DFT results

When the reaction Ru(EtCp)* → Ru(cyclo[C(CHCH3)CHCHCHCH])* + H* on Ru(0001) is calculated with RPBE//rev-vdW-DF2 (remark: this method puts whole depositions too far uphill), the reaction energy (each species adsorbed separately) is 0.87 eV.
We ran r2SCAN+rVV10//rev-vdW-DF2 on the reaction CHCCHCCH* → CHCCH* + CHC* on Mo(321) (remark: not checked against measurements) and found that its reaction energy (each species adsorbed separately) is -0.71 eV.
We ran ωB97M-V//r2SCAN+rVV10 on the reaction O-[C3H9Si]* + MoCp2H2 → O-MoH(C5H5)2* + [C3H9Si]H (MoCp2H2 = bis(cyclopentadienyl)dihydridomolybdenum) at a full inhibitor layer of (dimethylamino)trimethylsilane (bound by SiMe3(NMe2) + H* → SiC3H9* + C2H7N; 2.8 per nm²), less one molecule per cell, on amorphous SiO<sub>2</sub> surface bearing 4.1 OH groups per nm² (cell footprint 1.45 nm²) (remark: not checked against measurements; one patch of a glass that a learned potential made; the slab has a lower form) and found that its reaction energy (from the separated reactants to the adsorbed products) is 0.67 eV and its reaction energy (from the separated reactants to the separated products) is 1.39 eV.